{"formula": "La2B3Br", "sg": "P-6m2", "xc": "r²SCAN", "reflectivity for light of wavelength 450 nm [%]": 41, "reflectivity for light of wavelength 550 nm [%]": 38, "reflectivity for light of wavelength 633 nm [%]": 41, "reflectivity for light of wavelength 650 nm [%]": 40}
{"formula": "LaAs2P", "sg": "Pm", "xc": "r²SCAN", "reflectivity for light of wavelength 450 nm [%]": 42, "reflectivity for light of wavelength 550 nm [%]": 43, "reflectivity for light of wavelength 633 nm [%]": 42, "reflectivity for light of wavelength 650 nm [%]": 41}
{"formula": "Nb4InC2Bi", "sg": "P-6m2", "xc": "r²SCAN", "reflectivity for light of wavelength 450 nm [%]": 52, "reflectivity for light of wavelength 550 nm [%]": 52, "reflectivity for light of wavelength 633 nm [%]": 55, "reflectivity for light of wavelength 650 nm [%]": 56}
{"formula": "TaV2C2", "sg": "R-3m", "xc": "r²SCAN", "reflectivity for light of wavelength 450 nm [%]": 52, "reflectivity for light of wavelength 550 nm [%]": 54, "reflectivity for light of wavelength 633 nm [%]": 54, "reflectivity for light of wavelength 650 nm [%]": 55}
{"formula": "BiTiS2", "sg": "R-3m", "xc": "r²SCAN", "reflectivity for light of wavelength 450 nm [%]": 42, "reflectivity for light of wavelength 550 nm [%]": 42, "reflectivity for light of wavelength 633 nm [%]": 43, "reflectivity for light of wavelength 650 nm [%]": 44}
{"formula": "Th2Al2C3", "sg": "Pnnm", "xc": "r²SCAN", "reflectivity for light of wavelength 450 nm [%]": 48, "reflectivity for light of wavelength 550 nm [%]": 48, "reflectivity for light of wavelength 633 nm [%]": 47, "reflectivity for light of wavelength 650 nm [%]": 47}
{"formula": "Ti5Au2Si2", "sg": "Cmce", "xc": "r²SCAN", "reflectivity for light of wavelength 450 nm [%]": 51, "reflectivity for light of wavelength 550 nm [%]": 51, "reflectivity for light of wavelength 633 nm [%]": 55, "reflectivity for light of wavelength 650 nm [%]": 57}
{"formula": "Ti5Ir4Ga", "sg": "P4/mmm", "xc": "r²SCAN", "reflectivity for light of wavelength 450 nm [%]": 51, "reflectivity for light of wavelength 550 nm [%]": 46, "reflectivity for light of wavelength 633 nm [%]": 46, "reflectivity for light of wavelength 650 nm [%]": 47}